Calculations on a (010) film of BeZnTe2 (about 8 Å thick ({11-20} on the underlying hexagonal axes)) with r²SCAN yield an electron affinity χ of 3.01 eV. With r²SCAN, we obtain for a neutral vacant Si site (site 1 of 2) in magnesium silicide [P-62m] (periodic cell with 54 atoms) a density of states within about 0.4 eV of the Fermi energy of 0.196 states/eV per atom. Calculations on Ba2Ag(10-10) [P-3m1] (thickness t = 12.3 Å) with PBEsol (remark: doubtful) yield a density of states within about 0.2 eV of the Fermi energy of 1.015 states/eV per atom. With PBEsol, we obtain for Fe2Co3PtNi2 [Cmmm] a polycrystalline longitudinal elastic wave velocity vl of 5.866 km s⁻¹, a vt (polycrystal) of 3.152 km s⁻¹ and a Debye temperature from elastic constants of 467.2 K.